Within PET-MAD-S 1.6 (machine-learned potential), K4BeP2 [R-3m] is found to have an E_form of -0.52 eV atom⁻¹. A sheet of Pt4S3Se5 [Cm] (1 layer) was studied in optB88-vdW (remark: doubtful: it includes the strain energy of another functional's geometry), where its E_form equals -0.29 eV atom⁻¹. HfAu5Zn4 [P4/mmm] was studied in SevenNet-l3i5 (machine-learned potential), where its E_form equals -0.31 eV atom⁻¹. VMo4Si3 [I4/mcm] was studied in PBEsol, where its E_form equals -0.53 eV atom⁻¹. HgPbSn4TeSSe4 [Cmmm] was studied in r2SCAN, where its E_form equals -0.36 eV atom⁻¹. A sheet of NiS6F2 [C2/m] (1 layer) was studied in r2SCAN+rVV10 (remark: not the ground state; doubtful: it includes the strain energy of another functional's geometry), where its E_form equals -0.54 eV atom⁻¹. Ag2CdHg3Al2S8 [C2] was studied in r2SCAN, where its E_form equals -0.57 eV atom⁻¹. Within AM05, Fe3Co3NiPt [C2/m] (remark: doubtful: it includes the strain energy of another functional's geometry) is found to have an E_form of -0.03 eV atom⁻¹. Within WC, Al3GaBP5 [Cm] (remark: doubtful: it includes the strain energy of another functional's geometry) is found to have an E_form of -0.43 eV atom⁻¹. Within rVV10, SiBiTe3 [R-3] is found to have an E_form of -0.16 eV atom⁻¹. Within LDA, TiHf2S6 [P-31m] (remark: doubtful: it includes the strain energy of another functional's geometry) is found to have an E_form of -1.60 eV atom⁻¹. Within PBEsol, La6RhCo [R-3] is found to have an E_form of -0.17 eV atom⁻¹. Within SevenNet-0 (machine-learned potential), HfTaGaC [P-3m1] is found to have an E_form of -0.66 eV atom⁻¹. Within r2SCAN, Y5ScP2As3Sb [Cm] is found to have an E_form of -1.70 eV atom⁻¹. Rb2AgCl7 [C2/m] was studied in r2SCAN, where its E_form equals -1.14 eV atom⁻¹. Within PBEsol, PdNi2P [Cmcm] is found to have an E_form of -0.55 eV atom⁻¹.